First-principles data

crystal; symmetry; method; net magnetic moment [μB per atom]
ilmenite TiFeO3; R-3; HSEsol; 0.80